First-principles data

In$_{3}$GaP$_{3}$As [Cm] ((001) plane strained biaxially by -1.2%) was studied in DFT-PBEsol, where its strain energy equals 2.527 meV atom⁻¹ and its average in-plane stress (tensile positive) equals -1.384 GPa.

Within hybrid DFT (HSE06), Ba$_{4}$MgCdBi$_{4}$ [Cm] is found to have a computed band gap E$_{g}$ of 0.7 eV.

Within HISS, YCuMnGe$_{2}$ [I$\bar{4}$m2] is found to have a computed band gap E$_{g}$ of 0.0 eV.

Within EAM (force field), L12 Ni$_{3}$Al (+2% [001] uniaxial strain) is found to have a lowest ω$_{opt}$(Γ) (< 0 if imaginary) of 209.8 cm⁻¹.

TiFeIrZn [F$\bar{4}$3m] was studied in DFT (LDA), where its computed band gap E$_{g}$ equals 0.0 eV.

Hf$_{2}$CuPd [Fm$\bar{3}$m] was studied in vdW-DF-cx, where its density of states N(E) averaged over approximately E$_{F}$ ± 0.2 eV equals 0.995 states/eV per atom and its average v$_{F}$ equals 3.808 10⁵ m/s.

TiSiO4 [Cmmm] (at 15 GPa) was studied in rigid-ion Morse (force field), where its atomic volume equals 9 A^3/atom.

ordered AgI$_{0.25}$Cl$_{0.75}$ [Pm$\bar{3}$m] was studied in HLE16, where its orientationally averaged electronic relative permittivity ε$_{r}$,∞ equals 3.649, its directionally averaged long-wavelength refractive index equals 1.910 and its birefringence Δn (n$_{e}$ − n$_{o}$) equals 0.000.

Within HISS+SOC, Zr2Ru3Sn [P-3m1] is found to have a computed min. direct gap of 1.230 eV.

Within DFT (r2SCAN), CsGeTeS$_{2}$ [P1] is found to have an orientationally averaged electronic relative permittivity ε$_{r}$,∞ of 4.982 and a directionally averaged long-wavelength refractive index of 2.232.

InGa$_{3}$PSb$_{3}$ [Pmm2] was studied in hybrid DFT (HSE06), where its ΔE$_{f}$ equals -0.2 eV atom⁻¹.

Cu$_{2}$CdSnS$_{2}$Se$_{2}$ [Fmm2] was studied in hybrid DFT (HSE06), where its computed band gap E$_{g}$ equals 0.9 eV.

Within DFT-PBEsol, LiBiCl$_{6}$ [P312] is found to have a K$_{0}$ of 16 GPa.

As2OSeS [P1] was studied in DFT (LDA) (remark: doubtful: it includes the strain energy of another functional's geometry), where its mixing enthalpy with respect to P1 As$_{2}$OS$_{2}$ and P1 As$_{2}$OSe$_{2}$ equals 10.24 meV atom⁻¹.

La$_{4}$P$_{3}$Se [I4/mmm] was studied in WC, where its density of states N(E) averaged over approximately E$_{F}$ ± 0.2 eV equals 0.271 states/eV per atom.

Ru$_{4}$NiAl$_{5}$ [P4/mmm] was studied in r2SCAN+rVV10, where its density of states N(E) averaged over approximately E$_{F}$ ± 0.2 eV equals 0.606 states/eV per atom.